Simulation summary

| crystal | space group | case | theory | remark | result |
|---|---|---|---|---|---|
| 2H-ZnS | - | C_Zn center, site fraction 1/24 | MACE-MPA-0+D3(BJ) (machine-learned potential) | - | substitution energy 5.5 eV |
| Pb2CdSe2Te | Immm | neutral Te vacancy, 30-atom cell, from the pure elements | HSE06 | doubtful: it includes the strain energy of another functional's geometry | defect formation energy 2.2 eV |